DFT results

| crystal | symmetry | method | remark | highest phonon wavenumber at q = 0 (without LO–TO splitting) [1/cm] |
|---|---|---|---|---|
| Y6Bi5Te | C2/m | SevenNet-0 (machine-learned potential) | without LO-TO splitting | 129 |
| Ba6Sr8Ni | R-3 | MACE-MPA-0 (machine-learned potential) | without LO-TO splitting | 140 |
| ordered Ga0.6Al0.4As0.4Sb0.6 | I-4m2 | GGA-PBEsol | without LO-TO splitting | 349 |
| TiMn2Ga5 | I4/mmm | r²SCAN | without LO-TO splitting | 263 |
| Sr3Bi2O | Cmcm | GGA-PBEsol | without LO-TO splitting | 391 |
| Ta5VMo4 | P4/mmm | GGA-PBEsol | without LO-TO splitting | 252 |
| SrRhBi | P21/m | GGA-PBEsol | without LO-TO splitting | 223 |
| Co8In | I4/mmm | MACE-MPA-0 (machine-learned potential) | without LO-TO splitting | 235 |
| ScIrCoGa | F-43m | r²SCAN | without LO-TO splitting | 293 |
| ordered Ba0.5Ca0.5CuSi | P-3m1 | GGA-PBEsol | without LO-TO splitting | 305 |
| Hg5Se2Te3 | I-4m2 | GGA-PBEsol | without LO-TO splitting | 153 |
| V3Mo2 | R-3m | PET-MAD-S 1.6 (machine-learned potential) | without LO-TO splitting | 245 |